Computed values

r2SCAN predicts that CoNb6 (I4/mmm) (-0.75% uniaxial strain along [001]) has a density of electronic states g(E) within roughly 0.2 eV on either side of the Fermi level of 1.006 states/eV per atom, an energy relative to the unstrained structure of 0.616 meV atom⁻¹ and a uniaxial stress (tension positive) of -1.460 GPa.
r2SCAN-L predicts that intermetallic PtInPb (P4/nmm) has a density of electronic states g(E) within roughly 0.2 eV on either side of the Fermi level of 0.367 states/eV per atom.